Computed values

Calculations on the SrRh2As2 (1 0 0) surface in P21/c (8.4 Å film) with PBEsol yield a calculated E_gap of 0.0 eV. With optB88-vdW, we obtain for Sr on the Ba site (Sr_Ba) in Ba2NiSbO6 in I4/mmm (1 in 6) (remark: doubtful: the average over energy may be far from the value at the Fermi level itself, and can even change the other way) a DOS near EF (about ±0.4 eV) of 0.277 states/eV per atom. With HSE06, we obtain for a (001)-oriented slab of gallium dibromide (GaBr2) (about 10 Å thick, with I for the outermost Br) a calculated minimum direct band gap of 3.702 eV. Calculations on a neutral Se vacancy (site 1 of 2) in Sc4BiSe3 in Pmmm (32-atom cell) with r2SCAN yield a mean radial shift ⟨Δr⟩ of the defect's first neighbours (negative if inward) of 0.006 Å and a maximum host-atom displacement of 0.075 Å. With LDA, we obtain for Na on the Al site (Na_Al) in zincblende aluminum antimonide (1 in 16) (remark: doubtful: the moment doesn't fit the electron count, so bands are partly filled on this k-mesh) a cell spin magnetic moment of 0.889 μB and a highest spin moment of any atom of 0.064 μB. Calculations on neutral Zn on the Al site (Zn_Al) (4-fold site) in La2Pd4ZnAl3 in C222 (30-atom cell) with PBEsol yield a DOS near EF (about ±0.4 eV) of 0.701 states/eV per atom. With LDA, we obtain for Ca on the Zn site (Ca_Zn) in kesterite copper zinc germanium sulfide in I-4 (1 in 5) (remark: doubtful: it includes the strain energy of another functional's geometry) an energy of substitution of -1.6 eV. Calculations on Sc4AgZn in P4/mmm with LDA (remark: doubtful: it includes the strain energy of another functional's geometry) yield a ΔEf of -0.2 eV per atom.